We ran r²SCAN with semicore states on an O atom (bonded to 3 In and 1 Ga at 2.07 to 2.39 Å) in a-InGaO (In:Ga = 3:1) (melt-quench model no. 5, without defects) (remark: such values missed their lab check; a learned potential made the glass; the sign means little, as η is near 1) and found that its electric quadrupole coupling constant C_Q of the O-17 nucleus is 1.19 MHz. When As substituting for Si at the metastable form of the coincidence interface of tetragonal MoSi2(110) with O-terminated α-quartz SiO2(0001) (one solute atom per 1.59 nm², matched at 9:7 surface cells, rotated by 19°, SiO2 strained by 4.4% and 4%) is calculated with RPBE (remark: not checked against measurements; an idealized interface, with no sites tried inside the SiO2; the partner has distorted; the clean interface may be only metastable), the ΔE$_{seg}$ for the lowest-energy segregation site, bulk MoSi$_{2}$ substitutional reference (negative = attractive) is -0.94 eV.